Simulation summary

PBE0-D3(BJ)//ωB97X-D3(BJ) run on gas-phase dissociative ionization e⁻ + ZrCp(NMe2)3 → ZrCp(NMe2)2 + NMe2⁺ (rearranged) + 2 e⁻ (remark: not checked against measurements) finished: minimum energy thermochemically required for the reaction at 0 K = 9.30 eV
r²SCAN-D4//ωB97X-D3(BJ) run on gas-phase dissociative electron attachment e⁻ + Pt(OH)(hfac) → Pt(hfac)⁻ + OH, hfac: hexafluoroacetylacetonato (remark: not checked against measurements; a ground state's spin is unsure) finished: minimum energy thermochemically required for the reaction at 0 K = 1.44 eV
B2GP-PLYP-D3(BJ)//ωB97X-D3(BJ) run on LaCl2⁻ formation through loss of neutral NiPr2 in DEA to gaseous LaCl2(NiPr2) (remark: not checked against measurements) finished: minimum energy thermochemically required for the reaction at 0 K = 2.61 eV
B2GP-PLYP-D3(BJ)//ωB97X-D3(BJ) run on the gas-phase ion-pair formation e⁻ + TePh2 → TePh⁻ + Ph⁺ + e⁻ (remark: not checked against measurements) finished: minimum energy thermochemically required for the reaction at 0 K = 8.89 eV
r²SCAN-D4//ωB97X-D3(BJ) run on dissociative electron capture by gaseous BCl2(NiPr2) to give BCl(NiPr2)⁻ and atomic chlorine (remark: not checked against measurements) finished: minimum energy thermochemically required for the reaction at 0 K = 4.59 eV
PBE0-D3(BJ)//ωB97X-D3(BJ) run on gas-phase dissociative electron attachment e⁻ + Mn(OH)(acac) → Mn(acac) + OH⁻, acac: acetylacetonato (remark: not checked against measurements) finished: minimum energy thermochemically required for the reaction at 0 K = 2.65 eV
PBE0-D3(BJ)//ωB97X-D3(BJ) run on gas-phase dissociative ionization e⁻ + MnCp(CO)2(N2) → MnCp(CO)2⁺ + N2 + 2 e⁻ (remark: a ground state's spin is unsure) finished: minimum energy thermochemically required for the reaction at 0 K = 7.61 eV
B2GP-PLYP-D3(BJ)//ωB97X-D3(BJ) run on gas-phase ion-pair formation e⁻ + P(NH2)(OtBu)2 → P(OtBu)2⁺ + NH2⁻ + e⁻ (remark: not checked against measurements) finished: minimum energy thermochemically required for the reaction at 0 K = 8.60 eV
PBE0-D3(BJ)//ωB97X-D3(BJ) run on the gas-phase dissociative ionization e⁻ + InCl2(iPr-amd) → InCl(iPr-amd) + Cl⁺ + 2 e⁻, iPr-amd: N,N'-diisopropylacetamidinato (remark: not checked against measurements) finished: minimum energy thermochemically required for the reaction at 0 K = 17.01 eV
ωB97M-V//ωB97X-D3(BJ) run on gas-phase dissociative ionization e⁻ + IrCp(vtms)(CO) → IrCp(vtms) + CO⁺ + 2 e⁻, vtms: vinyltrimethylsilane (remark: not checked against measurements) finished: minimum energy thermochemically required for the reaction at 0 K = 16.28 eV
r²SCAN-D4//ωB97X-D3(BJ) run on gas-phase ion-pair formation e⁻ + Ni(NMe2)2 → Ni(NMe2)⁻ + NMe2⁺ (rearranged) + e⁻ (remark: not checked against measurements; a ground state's spin is unsure) finished: minimum energy thermochemically required for the reaction at 0 K = 8.07 eV
CCSD(T)//ωB97X-D3(BJ) run on gas-phase dissociative electron attachment e⁻ + Sn(allyl)Me3 → Sn(allyl)Me2 + CH3⁻ (remark: not checked against measurements) finished: minimum energy thermochemically required for the reaction at 0 K = 2.91 eV